Simulation summary

When C10H10F6ClN2P [C2/m] is calculated with r2SCAN+D3(BJ) (remark: doubtful), the electron band mass is 3.47 m₀.
We ran optB88-vdW on TaRu3 [Pm-3m] and found that its atomic volume is 14.9 Å³ per atom.
When C12H12S4 [P21/c] (at p = 1 GPa) is calculated with rVV10 (remark: doubtful: the cell isn't fully relaxed), the orientationally averaged effective hole mass (harmonic average) is 0.817 m₀.
When Co4NiCu3 [R-3m] is calculated with r²SCAN, the magnetic moment is 0.97 μB/atom.
We ran HSE12 on Fe2Pt5Zn [I4/mmm] (spins alternating (001) planes) and found that its density of states within about 0.4 eV of the Fermi energy is 0.276 states/eV per atom and its largest on-site spin moment is 3.738 μB.
When SnWO5 [C2] (+2% uniaxial strain along [010]) is calculated with MS2, the electron band mass is 1.34 m₀.
We ran HSE on Ga2Al3InN6 [P1] and found that its computed smallest direct gap is 3.441 eV and its median optical transition energy is 8.786 eV.
We ran r2SCAN+D3(BJ) on ordered Al0.5In0.5SiTe3 [P312] and found that its electron band mass is 0.27 m₀.
When Hf5IrGa2 [I4/mmm] is calculated with MACE-MPA-0 (machine-learned potential), the formation enthalpy is -0.39 eV per atom.
When KVSe2 [P63/mmc] is calculated with DFT-LDA, the orientationally averaged effective hole mass (harmonic average) is 0.859 m₀, the G_H is 44.39 GPa, the E_Hill is 109.3 GPa, the C11 is 121.8 GPa and the C12 is 42.92 GPa.
When Co2Cu4Al [C2/m] is calculated with GGA-PBEsol, the computed electronic band gap is 0.00 eV.
We ran GGA-PBEsol on ordered CdS0.75Te0.25 [Pm] and found that its B_0 is 54 GPa.
We ran GGA-PBEsol on MnGe2 [P4/mmm] (spin polarisation off) and found that its a-axis length is 2.852 Å, its c is 5.320 Å, its crystallographic density D_x is 7.684 g/cm^3 and its mean nearest-neighbour distance is 2.469 Å.
We ran PBEsol+D3(BJ) on CFN [Pmmn] and found that its electron band mass is 1.70 m₀.
When CH4N2O [Pnma] is calculated with r2SCAN+D3(BJ)-ATM+SOC, the orientationally averaged effective hole mass (harmonic average) is 3.100 m₀.
When MgHgPbSnTe4 [P2/m] is calculated with BEEF-vdW, the density of states within about 0.2 eV of the Fermi energy is 0.228 states/eV per atom.
We ran GGA-PBEsol on Ti2Mo5 [I4/mmm] and found that its C33 is 350.4 GPa, its C44 is 74.25 GPa, its Poisson's ratio (Voigt–Reuss–Hill average) is 0.319, its polycrystalline longitudinal sound velocity is 6.189 km/s, its isotropic aggregate V_S is 3.189 km/s and its θ_D^el is 428.6 K.
When Pb2HfNbO6 [Fm-3m] is calculated with GGA-PBEsol, the atomic volume is 13.6 Å³ per atom.
We ran GGA-PBEsol on Fe3CoPd2 [C2/m] and found that its B_0 is 200 GPa.
We ran r²SCAN on RbAuF6 [R-3m] (remark: doubtful) and found that its electron band mass is 3.05 m₀.
We ran r²SCAN on SrSiF6 [R-3] and found that its onset energy of strong light absorption (abs. coeff. 10/μm) is 9.694 eV, its reflectance R at λ = 589 nm is 2.723 %, its 589 nm refractive index is 1.395, its Im(ñ) at 589 nm is 0.000, its 193 nm refractive index is 1.456 and its Im(ñ) at 193 nm is 0.000.
We ran GGA-PBEsol on UWN4 [P4/mmm] (+0.5% biaxial strain in the (001) plane) (remark: without LO-TO splitting) and found that its maximum zone-center phonon frequency (no LO-TO splitting) is 725 1/cm.
When ordered Hg0.2Zn0.8S0.6Se0.4 [Imm2] is calculated with HSE, the distance from Zn to its farthest first-shell neighbor is 2.457 Å.
We ran r²SCAN on Nb2WCo4Cu [Pmmm] and found that its density of states within about 0.2 eV of the Fermi energy is 0.793 states/eV per atom.